Compound, Symmetry, Case, Functional, Result
A15 IrCr₃, -, "substitutional Cd on the Ir site, 1 in 8", r2SCAN, substitution energy 2.7 eV
Hg3STe2, I-4m2, "(100) surface, 4.5 Å film", N12-SX, ionization potential (IP) 5.2 eV
Mo₂TaCN₂, P6̄m2, "neutral vacancy on the N sublattice, 24-atom cell, from the pure elements", PBEsol, formation energy 3.6 eV
RaCrS2, P4/nmm, "(100) surface, 9.2 Å film", r2SCAN, density of states N(E) averaged over approximately EF ± 0.2 eV 0.312 states/eV per atom; spin polarization near EF 100 %; maximum local spin moment 3.593 Bohr magnetons